Simulation summary

[r²SCAN+U+rVV10] CsBiCo2Br8 (space group R-3): net magnetization = 0.00 μ_B/atom
[r²SCAN] Li2MgHg4Cd (space group R-3m): ħω_p = 7.41 eV, rms band velocity at the Fermi level = 12.2 ×10⁵ m/s, electrical resistivity times electron MFP = 11.3 ×10⁻¹⁶ Ω m², lowest plasma frequency ωp = 7.27 eV, maximum plasma frequency = 7.47 eV, best-axis ρλ = 11.1 ×10⁻¹⁶ Ω m²
[r²SCAN] YPt2Zn (space group Pnma): zz component of the Y electric-field-gradient tensor in its principal axis system = -2.84 ×10²¹ V/m², Y quadrupolar asymmetry parameter ηQ = 0.06, zz component of the Zn electric-field-gradient tensor in its principal axis system = 5.41 ×10²¹ V/m², Zn quadrupolar asymmetry parameter ηQ = 0.27, unsigned quadrupole coupling constant (QCC) of Zn = 15.9 MHz, maximum zinc nuclear quadrupole resonance (NQR) frequency = 4.72 MHz
[r²SCAN] Ba2Hg3Pd7O14 (space group C2/m): bulk modulus = 104 GPa